Calculated properties

- Sr3AsCl3 in Pm-3m, temperature: 300, doping: 20: a constant relaxation time in r2SCAN with spin-orbit coupling n-type Seebeck coefficient S (CRTA, n = 10²⁰ cm⁻³, T = 300 K) -145 uV/K, constant-relaxation-time thermoelectric power for 10²⁰ holes/cm³ at 300 K 107 uV/K
- Ir2TaLi in Fm-3m, temperature: 300, doping: 20: a constant relaxation time in r2SCAN with spin-orbit coupling n-type Seebeck coefficient S (CRTA, n = 10²⁰ cm⁻³, T = 300 K) -44 uV/K, constant-relaxation-time thermoelectric power for 10²⁰ holes/cm³ at 300 K 27 uV/K
- Na2GeB3 in R-3m, temperature: 300, doping: 20: a constant relaxation time in r2SCAN with spin-orbit coupling n-type Seebeck coefficient S (CRTA, n = 10²⁰ cm⁻³, T = 300 K) -159 uV/K, constant-relaxation-time thermoelectric power for 10²⁰ holes/cm³ at 300 K 241 uV/K
- SnCuNaSe2 in P4/nmm, temperature: 300, doping: 20: a constant relaxation time in r2SCAN with spin-orbit coupling n-type Seebeck coefficient S (CRTA, n = 10²⁰ cm⁻³, T = 300 K) -84 uV/K, constant-relaxation-time thermoelectric power for 10²⁰ holes/cm³ at 300 K 218 uV/K